Computed values

r2SCAN+rVV10 predicts that InSe$_6$Sn$_3$ in P2$_1$/m has an electrons per atom (filled shells, In 5s) of 1.2, a band centre from the Fermi level (filled shells, In 5s) of -5.43 eV, an electrons per atom (filled shells, In 5p) of 1.5, an electrons per atom (filled shells, Sn 5s) of 1.5, a band centre from the Fermi level (filled shells, Sn 5s) of -7.42 eV and an electrons per atom (filled shells, Sn 5p) of 2.0. r2SCAN+rVV10 gives AtBaBiSr in R3m a quadrupole coupling size (Sr) of 24.8 MHz, a highest NQR line (Sr) of 4.14 MHz, a field gradient Vzz (Bi) of 11.4 ×10²¹ V/m², a field gradient's asymmetry (Bi) of 0.00, a quadrupole coupling size (Bi) of 116 MHz and a highest NQR line (Bi) of 19.3 MHz. r2SCAN gives V3Mo2B6 in Cmmm a nearest neighbours (B–B) of 1.71 Å, a nearest neighbours (V–B) of 2.26 Å and a nearest neighbours (Mo–B) of 2.28 Å. r2SCAN gives AlFeTi in Cmcm a volume of 14.3 Å³/atom. r2SCAN gives AgBaGeNaS$_4$ in I$\bar{4}$ a gap slope with pressure of -45.3 meV/GPa, a computed gap slope with log volume of 1.90 eV, a computed least direct gap slope with log volume of 1.90 eV and a hydrostatic bulk modulus of 41.8 GPa. r2SCAN predicts that Ge$_4$Rh$_7$Y$_3$ in C2/m has a colour CIELAB (L*) of 80, a colour CIELAB (a*) of -1, a colour CIELAB (b*) of 3 and a colour CIELAB (C*) of 3. r2SCAN predicts that Na4CrIr3S8 in R-3m has an electrons per atom (filled shells, Cr 3d) of 4.7, a band centre from the valence band top (filled shells, Cr 3d) of -2.45 eV, an electrons per atom (filled shells, Ir 5d) of 7.6, a band centre from the valence band top (filled shells, Ir 5d) of -2.64 eV, an electrons per atom (filled shells, S 3p) of 4.7 and a band centre from the valence band top (filled shells, S 3p) of -3.74 eV. r2SCAN+rVV10 predicts that MnSbSe$_3$ in Pnma has an electrons per atom (filled shells, Mn 3d) of 5.3, a band centre from the Fermi level (filled shells, Mn 3d) of -3.57 eV, an electrons per atom (filled shells, Sb 5s) of 1.9, a band centre from the Fermi level (filled shells, Sb 5s) of -9.01 eV, an electrons per atom (filled shells, Sb 5p) of 2.5 and an electrons per atom (filled shells, Se 4p) of 4.6. r2SCAN gives La2Sc2Ge2O in I4/mmm an electrons per atom (filled shells, La 5d) of 2.1, a band centre from the Fermi level (filled shells, La 5d) of -2.01 eV, an electrons per atom (filled shells, La 4f) of 0.1, a band centre from the Fermi level (filled shells, La 4f) of -1.51 eV, an electrons per atom (filled shells, Sc 3d) of 1.6 and a band centre from the Fermi level (filled shells, Sc 3d) of -2.91 eV. r2SCAN gives CuPt$_5$ in Cmmm an elastic constant (C44) of 99.0 GPa, an elastic constant (C55) of 108 GPa and an elastic constant (C66) of 87.0 GPa. r2SCAN gives O$_{10}$Sc$_2$Se$_2$Te in P2$_1$/c an electrons per atom (filled shells, Sc 3d) of 1.1, a band centre from the valence band top (filled shells, Sc 3d) of -3.02 eV, an electrons per atom (filled shells, Te 5s) of 1.3, a band centre from the valence band top (filled shells, Te 5s) of -7.28 eV, an electrons per atom (filled shells, Te 5p) of 1.9 and a band centre from the valence band top (filled shells, Te 5p) of -3.56 eV. r2SCAN predicts that Au$_2$MgMn in P4/mmm has a states at the Fermi level of 0.35 per eV per atom.